First-principles data

Formula  Case  Theory  Remark  Result
gaseous Bi(SH)  name: (sulfanyl)bismuth  ωB97M-V//ωB97X-D3(BJ)  the singlet is spin-contaminated, so the true gap is probably about twice this  electronic energy of the singlet relative to the triplet 0.19 eV
In-site-doped InAs (F-43m) with 5.6×10²⁰ Mg atoms per cm³ (3.12% of that sublattice)  periodic array of neutral dopants, at the undoped r2SCAN+rVV10 lattice, no spin-orbit coupling  LAK on r2SCAN geometries  not checked against measurements  Fermi level below the valence band edge (undoped host with as many holes in rigid bands) 0.176 eV; density of states at the Fermi level (undoped host with as many holes in rigid bands) 4.9e+21 per eV per cm³
wurtzite ZnO with Mg on 33.3% of the cation sites  (0001) film at +2% biaxial strain, one quasi-random Zn32Mg16O48 cell, single domain  r2SCAN+rVV10  this method missed its lab check  piezoelectric constant d33,f of a clamped film (along its normal) 12.85 pm/V
OH-terminated monoclinic HfO2(-111) (2.3 terminal and 2.3 bridging OH nm⁻²)  reaction O-H* + Hf(NMe2)4 → O-Hf(NMe2)3* + HNMe2 (Hf(NMe2)4 = tetrakis(dimethylamido)hafnium), 1.31 nm² cell, gas at 10 Pa  transition-state theory on HSE06-D3(BJ)//r2SCAN+rVV10  r2SCAN+rVV10 missed its lab check on sticking probabilities  Arrhenius activation energy of the reaction from the adsorbed state (250 °C) 0.20 eV; log10 of the rate constant of the reaction from the adsorbed state in s⁻¹ (250 °C) 10.8; log10 of the reverse rate constant in s⁻¹ (250 °C) 11.0; log10 of the reaction probability per collision (250 °C) 0.0